1. AuSb2 (space group #225): SevenNet-0 (machine-learned potential) stiffness matrix element C11 85.08 GPa, stiffness matrix element C12 67.57 GPa, stiffness matrix element C44 -13.30 GPa
2. InGaAlP3 (space group #8): r²SCAN a-axis length 13.14 Å, unit cell dimension b 3.957 Å, unit-cell parameter c 5.612 Å, ρ 3.832 g/cm3, average nearest-neighbour interatomic distance 2.390 Å, conventional unit cell angle β 115.3 °
3. Ga2SbAs (space group #25): PBE longest Ga bond length in the first coordination shell 2.692 Å
4. stannite Cu2CdSiTe4, external pressure of 4 GPa: HSE06 calculated energy band gap 1.31 eV
5. IrNiCuAl3 (space group #63): r²SCAN ρ 8.370 g/cm3, average nearest-neighbour interatomic distance 2.469 Å, a-axis length 4.308 Å, unit cell dimension b 8.324 Å, unit-cell parameter c 8.749 Å, mean Ir-site bond distance (CN = 14) 2.751 Å
6. La2AuGe3Si3 (space group Amm2), at 4 GPa: PBE mean atomic volume 21.2 Å³/atom
7. K2Sr3La2O7 (space group Immm), +1.2% uniaxial strain along [100]: optB88-vdW mean atomic volume 18.7 Å³/atom
8. Sc3InN4 (space group #65): PBE calculated energy band gap 0.81 eV